Calculated properties

monoclinic PbTiAlSnO₆ (space group Pm, No. 6) by DFT-HSE06 (remark: doubtful: it includes the strain energy of another functional's geometry) -> mixing enthalpy with respect to Amm2 PbTi₂SnO₆ and Amm2 PbAl₂SnO₆ 84.99 meV per atom